{"formula": "Rb2SiBrCl5", "sg": "I4mm", "xc": "r2SCAN+rVV10", "electrons per atom (filled shells, Rb 4p)": 6.0, "band centre from the valence band top (filled shells, Rb 4p) [eV]": -8.91, "electrons per atom (filled shells, Si 3p)": 2.1, "electrons per atom (filled shells, Br 4p)": 5.4, "band centre from the valence band top (filled shells, Br 4p) [eV]": -1.18, "electrons per atom (filled shells, Cl 3p)": 5.5}
{"formula": "C8H4Cl2N2S2", "sg": "P-1", "xc": "r2SCAN+rVV10", "electrons per atom (filled shells, C 2p)": 2.6, "band centre from the valence band top (filled shells, C 2p) [eV]": -5.77, "electrons per atom (filled shells, H 1s)": 0.6, "band centre from the valence band top (filled shells, H 1s) [eV]": -5.79, "electrons per atom (filled shells, N 2p)": 3.4, "band centre from the valence band top (filled shells, N 2p) [eV]": -4.40}
{"formula": "AgPdTe3", "sg": "P-1", "xc": "r2SCAN+rVV10", "electrons per atom (filled shells, Ag 4d)": 9.8, "band centre from the Fermi level (filled shells, Ag 4d) [eV]": -4.43, "electrons per atom (filled shells, Pd 4d)": 9.1, "band centre from the Fermi level (filled shells, Pd 4d) [eV]": -3.74, "electrons per atom (filled shells, Te 5s)": 1.9, "band centre from the Fermi level (filled shells, Te 5s) [eV]": -11.55}
{"formula": "NbAuGa₂", "sg": "P4/mmm, tetragonal", "xc": "r2SCAN meta-GGA", "electrons per atom (filled shells, Ga 4p)": 2.1, "band centre from the Fermi level (filled shells, Ga 4p) [eV]": -4.31}
{"formula": "Sr₄Ir", "sg": "I4₁/amd, tetragonal", "xc": "r2SCAN meta-GGA", "electrons per atom (filled shells, Ir 5d)": 8.9, "band centre from the Fermi level (filled shells, Ir 5d) [eV]": -1.81}
{"formula": "Sc2CuSn6", "sg": "Cmmm", "xc": "r2SCAN meta-GGA", "electrons per atom (filled shells, Sn 5p)": 2.7, "band centre from the Fermi level (filled shells, Sn 5p) [eV]": -3.31}
{"formula": "Cs₃Cd₂Br₂Cl₅", "sg": "I4/mmm, tetragonal", "xc": "r2SCAN+rVV10", "electrons per atom (filled shells, Cl 3p)": 5.7, "band centre from the valence band top (filled shells, Cl 3p) [eV]": -1.31}
{"formula": "Sc₂CoNi₂", "sg": "Immm, orthorhombic", "xc": "r2SCAN meta-GGA", "electrons per atom (filled shells, Sc 3d)": 1.9, "band centre from the Fermi level (filled shells, Sc 3d) [eV]": -2.18, "electrons per atom (filled shells, Co 3d)": 7.7, "band centre from the Fermi level (filled shells, Co 3d) [eV]": -2.66, "electrons per atom (filled shells, Ni 3d)": 8.8, "band centre from the Fermi level (filled shells, Ni 3d) [eV]": -2.40}
{"formula": "PdAuSb4", "sg": "P21/c", "xc": "r2SCAN meta-GGA", "electrons per atom (filled shells, Pd 4d)": 9.2, "band centre from the Fermi level (filled shells, Pd 4d) [eV]": -3.93, "electrons per atom (filled shells, Au 5d)": 9.5, "band centre from the Fermi level (filled shells, Au 5d) [eV]": -5.52, "electrons per atom (filled shells, Sb 5s)": 1.8, "band centre from the Fermi level (filled shells, Sb 5s) [eV]": -9.41}
{"formula": "Ti₄V₂C₃As₃", "sg": "C2/c, monoclinic", "xc": "r2SCAN meta-GGA", "electrons per atom (filled shells, Ti 3d)": 2.9, "band centre from the Fermi level (filled shells, Ti 3d) [eV]": -2.69, "electrons per atom (filled shells, V 3d)": 3.9, "band centre from the Fermi level (filled shells, V 3d) [eV]": -2.48, "electrons per atom (filled shells, C 2p)": 3.4, "band centre from the Fermi level (filled shells, C 2p) [eV]": -3.65}
{"formula": "SrAg", "sg": "Cmcm, orthorhombic", "xc": "r2SCAN meta-GGA", "electrons per atom (filled shells, Ag 4d)": 9.9, "band centre from the Fermi level (filled shells, Ag 4d) [eV]": -5.03}
{"formula": "GeNb₂O₆", "sg": "R3m, rhombohedral", "xc": "r2SCAN meta-GGA", "electrons per atom (filled shells, O 2p)": 4.8, "band centre from the valence band top (filled shells, O 2p) [eV]": -3.13}
{"formula": "ZrNi₆Ga₆", "sg": "Immm, orthorhombic", "xc": "r2SCAN meta-GGA", "electrons per atom (filled shells, Zr 4d)": 3.2, "band centre from the Fermi level (filled shells, Zr 4d) [eV]": -2.64, "electrons per atom (filled shells, Ni 3d)": 8.8, "band centre from the Fermi level (filled shells, Ni 3d) [eV]": -2.16, "electrons per atom (filled shells, Ga 4s)": 1.1, "band centre from the Fermi level (filled shells, Ga 4s) [eV]": -6.96}
{"formula": "Ba₂CuZnFe₂F₁₄", "sg": "C2/c, monoclinic", "xc": "r2SCAN+U", "electrons per atom (filled shells, Ba 5p)": 6.0, "band centre from the valence band top (filled shells, Ba 5p) [eV]": -9.43, "electrons per atom (filled shells, Cu 3d)": 9.1, "band centre from the valence band top (filled shells, Cu 3d) [eV]": -2.57, "electrons per atom (filled shells, Zn 3d)": 10, "band centre from the valence band top (filled shells, Zn 3d) [eV]": -3.67}
{"formula": "MnFeCoGa", "sg": "Pmmm, orthorhombic", "xc": "r2SCAN meta-GGA", "electrons per atom (filled shells, Mn 3d)": 5.8, "band centre from the Fermi level (filled shells, Mn 3d) [eV]": -2.55, "electrons per atom (filled shells, Fe 3d)": 6.8, "band centre from the Fermi level (filled shells, Fe 3d) [eV]": -2.74, "electrons per atom (filled shells, Co 3d)": 7.7, "band centre from the Fermi level (filled shells, Co 3d) [eV]": -2.73}
{"formula": "Sc₆AsP₂Se₃", "sg": "C2/m, monoclinic", "xc": "r2SCAN meta-GGA", "electrons per atom (filled shells, Sc 3d)": 1.9, "band centre from the Fermi level (filled shells, Sc 3d) [eV]": -3.29, "electrons per atom (filled shells, As 4s)": 1.6, "band centre from the Fermi level (filled shells, As 4s) [eV]": -11.64, "electrons per atom (filled shells, As 4p)": 4.1, "band centre from the Fermi level (filled shells, As 4p) [eV]": -3.43}
{"formula": "Rb₂Au₂Sn", "sg": "C2/c, monoclinic", "xc": "r2SCAN meta-GGA", "electrons per atom (filled shells, Sn 5p)": 3.1, "band centre from the Fermi level (filled shells, Sn 5p) [eV]": -2.32}
{"formula": "C₁₀H₁₈MnN₄O₁₀", "sg": "C2/m, monoclinic", "xc": "r2SCAN+U+rVV10", "electrons per atom (filled shells, N 2p)": 3.0, "band centre from the valence band top (filled shells, N 2p) [eV]": -4.68, "electrons per atom (filled shells, H 1s)": 0.4, "band centre from the valence band top (filled shells, H 1s) [eV]": -7.69, "electrons per atom (filled shells, Mn 3d)": 5.2, "band centre from the valence band top (filled shells, Mn 3d) [eV]": -2.33}
{"formula": "ScZr₃Ru₄", "sg": "R3̄m, rhombohedral", "xc": "r2SCAN meta-GGA", "electrons per atom (filled shells, Sc 3d)": 1.8, "band centre from the Fermi level (filled shells, Sc 3d) [eV]": -2.18, "electrons per atom (filled shells, Zr 4d)": 2.9, "band centre from the Fermi level (filled shells, Zr 4d) [eV]": -2.62, "electrons per atom (filled shells, Ru 4d)": 7.4, "band centre from the Fermi level (filled shells, Ru 4d) [eV]": -2.35}
{"formula": "BaAg₉In₄", "sg": "I4/mcm, tetragonal", "xc": "r2SCAN meta-GGA", "electrons per atom (filled shells, In 5p)": 2.6, "band centre from the Fermi level (filled shells, In 5p) [eV]": -2.67}
{"formula": "TiCoRhSi", "sg": "F4̄3m, cubic", "xc": "r2SCAN meta-GGA", "electrons per atom (filled shells, Ti 3d)": 2.9, "band centre from the Fermi level (filled shells, Ti 3d) [eV]": -3.04, "electrons per atom (filled shells, Co 3d)": 7.8, "band centre from the Fermi level (filled shells, Co 3d) [eV]": -2.79, "electrons per atom (filled shells, Rh 4d)": 8.3, "band centre from the Fermi level (filled shells, Rh 4d) [eV]": -4.04}
{"formula": "LuAgS2", "sg": "I41/amd", "xc": "r2SCAN meta-GGA", "electrons per atom (filled shells, Ag 4d)": 9.9, "band centre from the valence band top (filled shells, Ag 4d) [eV]": -3.85, "electrons per atom (filled shells, Lu 5d)": 1.9, "electrons per atom (filled shells, Lu 4f)": 14, "band centre from the valence band top (filled shells, Lu 4f) [eV]": -5.40, "electrons per atom (filled shells, S 3p)": 4.8}
{"formula": "BaSr₃Pt₈", "sg": "R3m, rhombohedral", "xc": "r2SCAN meta-GGA", "electrons per atom (filled shells, Ba 5p)": 5.9, "band centre from the Fermi level (filled shells, Ba 5p) [eV]": -13.56, "electrons per atom (filled shells, Pt 5d)": 9.2, "band centre from the Fermi level (filled shells, Pt 5d) [eV]": -3.17}
{"formula": "Li₂RhIn", "sg": "F4̄3m, cubic", "xc": "r2SCAN meta-GGA", "electrons per atom (filled shells, Rh 4d)": 8.7, "band centre from the Fermi level (filled shells, Rh 4d) [eV]": -1.88, "electrons per atom (filled shells, In 5s)": 1.3, "band centre from the Fermi level (filled shells, In 5s) [eV]": -5.93, "electrons per atom (filled shells, In 5p)": 2.4, "band centre from the Fermi level (filled shells, In 5p) [eV]": -2.43}
{"formula": "Sr₃Ga₂Sn₂", "sg": "Immm, orthorhombic", "xc": "r2SCAN meta-GGA", "electrons per atom (filled shells, Ga 4s)": 1.2, "band centre from the Fermi level (filled shells, Ga 4s) [eV]": -6.83, "electrons per atom (filled shells, Ga 4p)": 2.6, "band centre from the Fermi level (filled shells, Ga 4p) [eV]": -2.67, "electrons per atom (filled shells, Sn 5s)": 1.5, "band centre from the Fermi level (filled shells, Sn 5s) [eV]": -7.37}
{"formula": "Mg₂HfFe₉", "sg": "R3̄m, rhombohedral", "xc": "r2SCAN meta-GGA", "electrons per atom (filled shells, Hf 5d)": 3.1, "band centre from the Fermi level (filled shells, Hf 5d) [eV]": -2.48, "electrons per atom (filled shells, Fe 3d)": 6.8, "band centre from the Fermi level (filled shells, Fe 3d) [eV]": -2.43}
{"formula": "LaMg₅Ga₂", "sg": "Immm, orthorhombic", "xc": "r2SCAN meta-GGA", "electrons per atom (filled shells, Ga 4p)": 3.5, "band centre from the Fermi level (filled shells, Ga 4p) [eV]": -2.08}
{"formula": "MnIr₃Ga₂", "sg": "Cmmm, orthorhombic", "xc": "r2SCAN meta-GGA", "electrons per atom (filled shells, Mn 3d)": 5.5, "band centre from the Fermi level (filled shells, Mn 3d) [eV]": -3.10, "electrons per atom (filled shells, Ir 5d)": 8.1, "band centre from the Fermi level (filled shells, Ir 5d) [eV]": -3.40, "electrons per atom (filled shells, Ga 4s)": 1.0, "band centre from the Fermi level (filled shells, Ga 4s) [eV]": -8.46}
{"formula": "V₄MnAl", "sg": "C2/m, monoclinic", "xc": "r2SCAN meta-GGA", "electrons per atom (filled shells, V 3d)": 4.0, "band centre from the Fermi level (filled shells, V 3d) [eV]": -1.59, "electrons per atom (filled shells, Mn 3d)": 5.8, "band centre from the Fermi level (filled shells, Mn 3d) [eV]": -2.30, "electrons per atom (filled shells, Al 3p)": 2.7, "band centre from the Fermi level (filled shells, Al 3p) [eV]": -2.92}
{"formula": "Sr₁₀Cu₅WMo₄O₃₀", "sg": "C2/m, monoclinic", "xc": "r2SCAN+U", "electrons per atom (filled shells, Cu 3d)": 9.1, "band centre from the valence band top (filled shells, Cu 3d) [eV]": -3.37, "electrons per atom (filled shells, W 5d)": 3.0, "band centre from the valence band top (filled shells, W 5d) [eV]": -4.52, "electrons per atom (filled shells, Mo 4d)": 3.3, "band centre from the valence band top (filled shells, Mo 4d) [eV]": -4.53}
{"formula": "La₆CoIr₂", "sg": "P2₁/c, monoclinic", "xc": "r2SCAN meta-GGA", "electrons per atom (filled shells, La 5d)": 2.2, "band centre from the Fermi level (filled shells, La 5d) [eV]": -1.85, "electrons per atom (filled shells, La 4f)": 0.2, "band centre from the Fermi level (filled shells, La 4f) [eV]": -1.83, "electrons per atom (filled shells, Co 3d)": 8.0, "band centre from the Fermi level (filled shells, Co 3d) [eV]": -1.71}
{"formula": "Ca₂PtSi₃", "sg": "P6/mmm, hexagonal", "xc": "r2SCAN meta-GGA", "electrons per atom (filled shells, Pt 5d)": 9.2, "band centre from the Fermi level (filled shells, Pt 5d) [eV]": -3.59, "electrons per atom (filled shells, Si 3p)": 3.3, "band centre from the Fermi level (filled shells, Si 3p) [eV]": -3.12}